Compound  System  Method  Remark  Nearest-neighbour Cl_ads–Sc_surf distance [Å]  Longest Sc–C bond in the adsorbed species [Å]  Intramolecular C–C bond length of the adsorbed species [Å]  Adsorbate Sc–Cl bond length [Å]
ScCp2Cl adsorbed on Al/Sc-terminated Al3Sc(111) precovered with 6.9 Cl per nm²  2.03 nm² surface supercell  rev-vdW-DF2  an adsorbed state may be short-lived  2.58  2.46  1.42  2.46